First-principles data

formula  space group  case  theory  result  experimental value
Ca2WO5  C2  electrons  HSE06 + SOC  Seebeck coefficient at 900 K and a carrier concentration of 1e+18 cm⁻³ -781 μV K⁻¹; Seebeck coefficient at 900 K and a carrier concentration of 1e+19 cm⁻³ -582 μV K⁻¹; Seebeck coefficient at 900 K and a carrier concentration of 1e+20 cm⁻³ -384 μV K⁻¹; Seebeck coefficient at 900 K and a carrier concentration of 1e+21 cm⁻³ -190 μV K⁻¹  -
hexagonal CdS  P6₃mc  -  r²SCAN and r²SCAN+rVV10  max. polar LO freq. 300 cm⁻¹  CdS (wurtzite, P63mc): zone-centre LO phonon = 306 cm⁻¹ (A1)